First-principles data

compound	theory	remark	E(substitutional C) − E(most stable C state there) [eV]	ΔE(C_i) relative to the most stable C state there [eV]
intergranular diffusion of C along the Σ13 (510)[001] symmetric tilt grain boundary of bcc Mo	DFT (PBEsol)	the same calculation in r2SCAN missed its lab check	1.80	0.00